Simulation summary

Formula & Symmetry & System & Functional & Remark & Result \\
\hline
Fe₁₃Si₃ & No. 221 & - & SevenNet-0 (machine-learned potential) & without LO-TO splitting & highest optical phonon frequency at Γ 338 cm^-1 \\
Pb2ZrTiO6 & Fm-3m & at 2.5 GPa & PBE & - & calculated electronic band gap 2.39 eV \\
C5Si & P3m1 & +0.75% biaxial strain in the (0001) plane & r2SCAN & - & electron effective mass 0.42 mₑ \\
CoRu₂Ta & No. 123 & - & PBEsol & without LO-TO splitting & highest optical phonon frequency at Γ 224 cm^-1 \\
BGaNP & No. 156 & - & PBE+D3(BJ) & - & E_f 0.27 eV per atom \\
Ge₂HfO₈Zr & No. 82 & - & r2SCAN & doubtful & reciprocal of the direction-averaged inverse hole effective mass 1.438 mₑ \\
titanium aluminide & No. 166 & - & r2SCAN & - & electronic DOS in a window of about ±0.2 eV centered on the Fermi energy 1.040 states/eV per atom \\
As₂In₄PSb & No. 38 & - & PET-OMat-S (machine-learned potential) & - & E_f -0.17 eV per atom \\
FeS₃Sn & No. 160 & - & vdW-DF-C09 & not the ground state & E_f -0.52 eV per atom \\
iridium monosilicide & No. 198 & +0.5% strain applied along the [001] axis & PBEsol & - & wavenumber of the lowest-lying optical phonon at the Brillouin zone centre (negative if imaginary) 115.0 cm^-1 \\
BaHfO₆SrZr & No. 47 & - & PBEsol & - & calculated direct band gap 3.441 eV \\
InLiNiZr₂ & No. 65 & - & AM05 & doubtful: it includes the strain energy of another functional's geometry & E_f -0.22 eV per atom \\
Bi₂CaMg₂ & No. 164 & - & LDA & - & wavenumber of the lowest-lying optical phonon at the Brillouin zone centre (negative if imaginary) 61.42 cm^-1 \\
As₂CaCd₂ & No. 164 & - & SevenNet-0 (machine-learned potential) & - & wavenumber of the lowest-lying optical phonon at the Brillouin zone centre (negative if imaginary) 56.78 cm^-1 \\
YInN2 & C2/m & - & PBEsol & - & volume per atom 13.5 Å³ per atom \\
Au₄LaO₈Rb & No. 82 & (001)-plane biaxial strain: -1.2% & MACE-MPA-0 (machine-learned potential) & - & E(ε) − E(0) 1.821 meV atom⁻¹; half-trace of the in-plane stress tensor (compression negative) -1.637 GPa \\